First-principles data

r²SCAN+rVV10 run on α-cristobalite SiO2(101) with 4.9 single silanols per nm², reaction O-Si(SiCl3)Cl2* + H2O + NH3 → O-Si(SiCl3)Cl(OH)* + NH3·HCl (co-reactant's ligand exchange; following O-H* + Si2Cl6 → O-Si(SiCl3)Cl2* + HCl; the grafted Si is bonded to one O of the surface; SiCl3 = trichlorosilyl), 1.63 nm² cell (remark: not checked against measurements) finished: energy of co-adsorbing both molecules before reaction, negative if bound = -1.31 eV, ΔE (separated reactants → adsorbed products, before desorption) = -2.31 eV